Simulation summary

We ran transition-state theory on HSE06-D3(BJ)//r2SCAN+rVV10 on the reaction O-H* + Ru(tmm)(CO)3 → O-Ru(CO)3(tmm·H)* (Ru(tmm)(CO)3 = tricarbonyl(trimethylenemethane)ruthenium) at a full inhibitor layer of acetic acid (bound by AcOH + OH* → C2H3O2* + H2O; 5.4 per nm²), less one molecule per cell, on amorphous Al₂O₃ with 7.2 OH/nm² (1.11 nm² cell, gas at 10 Pa) (remark: not checked against measurements; one patch of a glass that a learned potential made; the reference layer relaxed to a lower form; the slab has a lower form; with estimated vibrations) and found that its common logarithm of the forward reaction rate coefficient (per second, from the adsorbed state) at 250 °C is -6.0.
When the reaction Si-O + HBr → Si-Br + H-O of one molecule with one Si-O bond in OSG (SiCOH) with a Si-CH₂-Si to Si-O-Si ratio of 1:3 (Si₃₂C₁₆O₄₈H₃₂ cell) (at one 1.62 Å bond picked for a low product, with the attacked Si bonded to 4 O, and the leaving O to 2 Si at an angle of 131° to the bond, at the transition state) is calculated with r2SCAN+rVV10 (remark: the glass is a bond-switching model; the highest of 2 saddles), the Si(attacked)–O(leaving) distance is 1.77 Å, the separation between the Si under attack and the incoming molecule's Br is 2.62 Å, the internuclear distance r from the transferred H to the Br of the attacking molecule is 3.28 Å and the d(O_leaving–H_transferred) is 1.00 Å.